DFT results

compound; space group; system; method; result
Bi2ZnTiO6; I4mm; -; r2SCAN+U; average volume per atom 13.3 A^3/atom
Si4TeS2; Pmn21; temperature: 900, bands: hse06, carriers: holes, doping: 19; strained cells' stresses (r2SCAN+rVV10); longitudinal modulus CL as entered in AMSET 51 GPa
Zr2Al5Si; C2/m; (111) surface; DFT-r2SCAN; E_vac − EF 4.01 eV
Sc2Sb3Te; P4mm; (110) surface; DFT-r2SCAN; E_vac − EF 4.57 eV
LuTh2Si6C2N9; P4bm; -; DFT-r2SCAN; formation energy per atom -1.25 eV atom⁻¹
InO(NO3); P2/c; -; HSE06 with spin-orbit coupling where it matters; me* 0.54 m_e
Sb2Te3; P-3m1; temperature: 600, bands: hse06, carriers: holes, doping: 19; phonons at Γ and the response to a field (r2SCAN+rVV10); "εs (AMSET input) 97.1; effective POP energy 18 meV"
rhombohedral LaAlO3; R-3c; temperature: 300, grain: 20; Boltzmann equation in PET-MAD, on a structure that the potential relaxed and DFT didn't; orientationally averaged lattice thermal conductivity κ_lat with grain-boundary scattering (d = 20 nm, T = 300 K, ML potential, BTE) 7.59 W/(m·K)
In2AsP; I-42d; -; DFT-HSE06; calculated minimum direct band gap 0.91 eV
GaAlTe2; R3m; -; r2SCAN+rVV10; formation energy per atom -0.44 eV atom⁻¹
GaSiCN; P3m1; -; DFT-HSE06; "calculated minimum direct band gap 3.93 eV; mass per unit volume 4.77 g/cm³"
Ga9As8N; P1; -; HSE06 with spin-orbit coupling where it matters, at 300 K; density of states effective mass for electrons mde with the HSE06 hybrid functional 0.07 m_e